DFT results

According to WC, GaInPSb (space group R3m, No. 160) (remark: doubtful: it includes the strain energy of another functional's geometry) has a ΔEf of -0.05 eV per atom.
At the HSE06 level, PtSi2Ti2 (space group P4/mbm, No. 127) (remark: doubtful: it includes the strain energy of another functional's geometry) shows a ΔEf of -1.00 eV per atom.
At the HSE06 level, Ba2GaNbO6 (space group Fm-3m, No. 225) (remark: doubtful: it includes the strain energy of another functional's geometry) shows a ΔEf of -2.75 eV per atom.
At the SevenNet-l3i5+D3(BJ) (machine-learned potential) level, TaOBr2I (space group C2/m) shows a ΔEf of -1.53 eV per atom.